We ran r2SCAN + transition-state theory on oxygen vacancy in amorphous In–Ga–Zn–O (In:Ga:Zn = 1:3:6) (model 5 (154 atoms/cell)) (remark: a learned potential made the glass; not checked against measurements) and found that its activation energy E_a for diffusion of the defect with charge +2 between 100 and 400 °C is 1.60 eV and its log D_0 (base 10, D_0 in cm²/s) from the Arrhenius relation D = D_0 exp(-E_a/kT), q = +2, 100 to 400 °C is -1.1.
When HCOO overlayer on Pt(111) (1.29 nm² surface supercell) is calculated with rev-vdW-DF2, the adlayer formation energy per adsorbate at 0.8 nm⁻², from H2O(g), CH4(g) and H2(g) is 1.70 eV, the adlayer formation energy per adsorbate at 2.3 nm⁻², from H2O(g), CH4(g) and H2(g) is 1.67 eV, the adlayer formation energy per adsorbate at 3.9 nm⁻², from H2O(g), CH4(g) and H2(g) is 1.67 eV, the adlayer formation energy per adsorbate at 4.7 nm⁻², from H2O(g), CH4(g) and H2(g) is 1.67 eV, the adlayer formation energy per adsorbate at 6.2 nm⁻², from H2O(g), CH4(g) and H2(g) is 1.68 eV and the adlayer formation energy per adsorbate at 7.0 nm⁻², from H2O(g), CH4(g) and H2(g) is 1.68 eV.
We ran r2SCAN meta-GGA on a Zn atom (bonded to 4 O; 3.51 Å from the defect) at an O vacancy holding one H (charge -1; as H on metal; the missing O was bonded to 1 In, 1 Ga and 2 Zn; nearest metals In at 1.8 Å, Zn at 2.0 Å, Zn at 2.3 Å, Ga at 2.7 Å and Ga at 3.5 Å) in amorphous indium gallium zinc oxide with an atomic ratio of In:Ga:Zn = 2:1:1 (remark: not checked against measurements; a learned potential made the glass; it may ionize in a larger cell; metals trap two of the electrons, and in HSE06 such forms are almost never as stable as charge +1; without the cell's charged background, about 0.2 eV higher per unit of positive charge; with the core hole its sign may differ) and found that its initial-state zinc 1s core-electron binding energy minus its mean value in the film without defects is -0.01 eV and its initial-state Zn 1s core-level binding energy shift relative to the same atom in the defect-free structure is -0.02 eV.
We ran LAK on r2SCAN geometries on an O atom (bonded to 2 Ga and 1 Zn; 3.56 Å from the defect) at an O vacancy holding one H (charge -1; as H on metal; the missing O was bonded to 2 In, 1 Ga and 1 Zn; nearest metals Ga at 1.7 Å, Zn at 2.6 Å, In at 2.6 Å, In at 3.0 Å and Zn at 3.4 Å) in amorphous InGaZnO4 of low density (4.75 g/cm³) (remark: such values missed their lab check; a learned potential made the glass; it may ionize in a larger cell; metals trap two of the electrons, and in HSE06 such forms are almost never as stable as charge +1; includes a lasting rearrangement of the glass) and found that its ¹⁷O C_Q is 4.44 MHz.
When the Ge-vacancy pair (Ge_Al–V_O) in α-alumina (charge -2, spin 1/2, about C1 symmetry, nucleus: O with 4 Al at 1.86 to 1.96 Å, 3.0 Å from the atom with the most spin) is calculated with r2SCAN on HSE06 geometries (remark: in a test radical the isotropic part was over 25% off the all-electron value), the isotropic hyperfine parameter a for ¹⁷O is -24.7 MHz and the oxygen-17 anisotropic hyperfine constant b, defined by A∥ = a + 2b is -2.50 MHz.
We ran RPBE ΔSCF on r2SCAN+rVV10 geometries on a C atom (bonded to 3 H and N; one of 4 alike) of gaseous tetrakis(ethylmethylamido)hafnium (Hf(NEtMe)4) (molecule in vacuo) (remark: its lab check passed, but lacked some of these elements) and found that its vacuum-referenced C 1s core-level binding energy calibrated against one experimental peak is 290.65 eV and its C 1s core-level shift with respect to C bound to 4 H atoms in gaseous CH4 is -0.20 eV.
We ran scalar-relativistic LDA on the isolated neutral Ar–Rb diatomic system (lowest-energy state found, with respect to the isolated atoms) (remark: not checked against measurements) and found that its E_int at R = 0.5 Å is 1259.5 eV, its E_int at R = 0.6 Å is 721.9 eV, its E_int at R = 0.7 Å is 453.7 eV, its E_int at R = 0.8 Å is 300.4 eV, its E_int at R = 0.9 Å is 202.5 eV and its E_int at R = 1 Å is 136.7 eV.
When In2O3 (Ia-3) with Ti on 6.25% of the In sites (1.9×10²¹ cm⁻³) (periodic array of neutral dopants, site beside 6 O, at the undoped r2SCAN lattice, site symmetry 2, no spin-orbit coupling) is calculated with r2SCAN meta-GGA (remark: not checked against measurements; another form is close in energy, and other methods may prefer it; one dopant per cell can't show mixed charge states), the number of conduction electrons per impurity atom is 1.
We ran DFT (PBEsol) on AlN:In (layered hexagonal, planarity enforced, 25% of cation sites, adjacent (0001) planes filled sequentially) (relaxed lattice, Al36In12N48 simulation cell) (remark: not checked against measurements) and found that its a-axis lattice parameter is 3.444 Å and its c is 4.393 Å.
When the gas-phase dissociative ionization e⁻ + MnCpF → MnF⁺ + Cp + 2 e⁻ is calculated with B2GP-PLYP-D3(BJ)//ωB97X-D3(BJ) (remark: not checked against measurements), the thermochemical onset at 0 K is 11.29 eV.
We ran RPBE at r2SCAN's lattice on the B-Ga pair (B_Si–Ga_Si) in α-quartz silica (defect charge -1, C1 point symmetry) and found that its mean separation of the defect's boron atom from 3 neighbouring oxygen atoms is 1.468 Å.
We ran a mean-field microkinetic model on optB88-vdW//rev-vdW-DF2 (worse than guessing on published processes) on thermal atomic layer deposition of TaSi2 on the silicon-terminated (10-12) surface of TaSi2 from Ta(N(CH3)2)5 followed by Si3H8 (doses: 10 Pa for 2 s then 100 Pa for 10 s, with 5 s purges) (remark: this model missed its lab check; the model has no sink for the precursor's carbon, so any that stays limits growth; saturation is unsure, as dense layers rebuild the surface; no growth of TaSi2, with solid Si3N4 favoured; that may be false, as this functional puts deposition too far uphill) and found that its net Si loading per cycle at T = 100 °C is 0.00 atoms/nm² and its net Ta loading per cycle at T = 100 °C is 0.00 atoms/nm².
We ran PBEsol ΔSCF on r2SCAN+rVV10 geometries on an N atom (bonded to 2 C and Ta; N-C 1.40 to 1.46 Å, N-Ta 2.07 Å; one of 3 alike) of intact adsorbed Ta(NMe2)5 on Ir(111), with a quarter layer of O in fcc hollows (2×2) (coverage 0.98 per nm²) (remark: its lab check passed, but had no case like this; at best metastable, as a reacted form is lower) and found that its binding energy E_b of the nitrogen 1s level with respect to the Fermi energy after calibration to one experimental line is 397.91 eV.
We ran transition-state theory on r2SCAN+rVV10 on HfCl4 adsorbed on a full inhibitor layer of iodoethane (bound by EtI → C2H5* + I*; 1.7 per nm²) on amorphous HfO2 with 6.7 OH per nm² (1.19 nm² cell, gas at 10 Pa) (remark: not checked against measurements; one patch of a glass that a learned potential made; with estimated vibrations) and found that its log10 of the fractional coverage of physisorbed or chemisorbed intact molecules in equilibrium with the gas at 250 °C, not counting reactions is 0.0.
When gaseous FeCp2 (name: bis(cyclopentadienyl)iron) is calculated with binary-encounter-Bethe (BEB) theory on Hartree-Fock orbitals with an ωB97M-V threshold (remark: not checked against measurements; its ionization threshold is unsure; Hartree-Fock's electronic state may differ from DFT's; may be too high, from the shift of the highest orbital), the total electron-impact ionization cross section at 8 eV is 1.97 Å², the total electron-impact ionization cross section at 10 eV is 4.55 Å², the total electron-impact ionization cross section at 12 eV is 6.69 Å², the total electron-impact ionization cross section at 15 eV is 9.48 Å², the total electron-impact ionization cross section at 20 eV is 14.8 Å² and the total electron-impact ionization cross section at 30 eV is 22.3 Å².
We ran PBEsol on r2SCAN geometries on the anti-phase boundary on the (112) plane in GaSb (gallium antimonide) (space group F-43m, No. 216) (averaged over two nonequivalent interfaces) (remark: not checked against measurements; the two boundaries charge each other, so it depends on their spacing) and found that its planar fault energy is 259 mJ/m².